r2SCAN ΔSCF on r2SCAN+rVV10 geometries run on bare Ru(0001) slab, surface Ru atom (bonded to 9 Ru, and to N of the adsorbate; 0.1 Å above the adsorbate-free surface's top heavy atom; one of 2 alike) beside intact adsorbed Hf(NMe2)4, coverage = 0.99/nm2 (remark: its lab check passed, but had no case like this) finished: core-level Ru 3d5/2 binding energy (from the Fermi level, calibrated to one measured line) = 279.78 eV, core-level Ru 3d5/2 binding-energy shift (relative to the substrate's own line) = -0.21 eV, initial-state part of the Ru 3d5/2 shift (relative to the substrate's own line) = -0.22 eV, final-state (screening) part of the Ru 3d5/2 shift (relative to the substrate's own line) = 0.01 eV
RPBE ΔSCF on r2SCAN+rVV10 geometries run on clean (110) surface of RuAl, surface Ru atom (bonded to 6 Al and 4 Ru, and to Cl of the adsorbate; 0.1 Å above the adsorbate-free surface's top heavy atom; one of 2 alike) beside reacted SiCl2 (split into ClSi (on Al and Ru) and Cl (on Al and Ru)), coverage = 1.00/nm2 (remark: its lab check passed, but had no case like this; its calibration, in a metal, may not carry over; other products may be lower) finished: core-level Ru 3d5/2 binding energy (from the Fermi level, calibrated to one measured line) = 278.69 eV